formula, symmetry, case, functional, remark, electron effective mass m* [m_0], experiment
monoclinic Al2AsGa2P3, "Cm, #8", -, r²SCAN, doubtful, 0.17, -
defect chalcopyrite ZnGa2S4, I-4, -2% biaxial strain in the (001) plane, PBEsol, -, 0.21, -
monoclinic As3PS12Zr2, "Pm, #6", +1.5% shear strain between [001] and [010], PBE, -, 0.84, -
orthorhombic lanthanum scandium aluminum oxide LaScAl2O6, "Imm2, #44", -, PBEsol, -, 1.60, -
orthorhombic tin silicide SnSi5, "Imm2, #44", at 0.5 GPa, PBEsol, doubtful: the gap is so narrow that the bands may be inverted, 0.26, -
PbMgS2, P3m1, -, PBEsol, -, 0.47, -
MgS, P63mc, -, AM05, -, 0.26, -
rhombohedral rubidium silver oxide Rb3AgO2, "R-3c, #167", -, PBE, -, 0.66, -
Ba4Ti2PtO10, Cmce, -, PBEsol, -, 1.55, -
In4S2SeTe, -, "freestanding sheet, +1% uniaxial strain in its plane, at right angles to a shortest lattice vector", GLLB-SC, -, 0.24, -
monoclinic AlGaIn4S3Se3, "Cm, #8", -2% biaxial strain in the (001) plane, PBE+D3(BJ), -, 0.26, -
rock-salt BrK, "Fm-3m, #225", at 4 GPa, rSCAN, -, 0.35, "BrK (Fm-3m) at ambient pressure: electron mass = 0.7 m_e (polaron, cyclotron resonance)"
trigonal AsGa2P, "P3m1, #156", on the lattice of Al2PAs, r²SCAN, -, 0.15, -
hexagonal tungsten molybdenum sulfide WMo3S8, "P-6m2, #187", on the lattice of WMo3Se8, rev-vdW-DF2, -, 0.60, -
monoclinic AlAs4In4P, "Cm, #8", -3% biaxial strain in the (010) plane, r²SCAN, -, 0.06, -
trigonal tin bismuth telluride SnBi4Te7, "P-3m1, #164", -, vdW-DF-C09, -, 0.11, -
wurtzite GaP, "P63mc, #186", -, r²SCAN, doubtful, 0.19, GaP (F-43m): electron mass = 0.35 m_e (298 K)
rhombohedral In2O3, -, +1.5% uniaxial strain along [0001], PBE, -, 0.15, "unstrained In2O3 (cubic, Ia-3): electron mass = 0.3 m_e"
O2Ti-II, "Pbcn, #60", -1.5% biaxial strain in the (100) plane, PBE, doubtful, 2.10, "unstrained O2Ti (anatase, I41/amd): electron mass = 1 m_e (single crystal)"
ScPb2NbO6, Amm2, -0.5% biaxial strain in the (001) plane, WC, doubtful, 0.98, -
monoclinic GeO8Sc4, "C2/m, #12", -, PBE, -, 0.76, -
orthorhombic lanthanum titanium oxide La2Ti2O7, "Cmc21, #36", +2.4% shear strain between [010] and [100], r2SCAN+SOC, -, 1.57, -
orthorhombic Cu3NbS2Te2, "Cmm2, #35", on the lattice of Cu3NbSe2S2, rSCAN, doubtful, 0.95, -
trigonal GaIn5SSe5, "P3m1, #156", -, PBEsol+D3, doubtful: the gap is so narrow that the bands may be inverted, 0.06, -
Pb2SbNbO6, Amm2, "+2.4% biaxial strain in the (001) plane, other dimensions held", PBEsol, -, 0.56, -
tetragonal barium lead tin oxide BaPbSn2O6, "P4/mmm, #123", +1% uniaxial strain along [001], GLLB-SC, -, 0.28, -
indium phosphide InP, -, -, PBEsol, -, 0.05, electron mass = 0.079 m_e (band edge)
NaMgF3, Pm-3m, -, LDA, -, 0.54, -
SnSi3O8, C2, -, PBE, -, 0.83, -
monoclinic GeHfO7Sc2, "Cm, #8", -1% biaxial strain in the (001) plane, PBE, -, 1.62, -
cubic double perovskite Ba2NbO6Y, -, -1% biaxial strain in the (111) plane, LAK, doubtful: the result may have an error that comes from the set-up or the analysis, 0.76, -
orthorhombic barium zirconium titanium oxide Ba2ZrTiO6, "Pmm2, #25", -, PBE, -, 0.71, -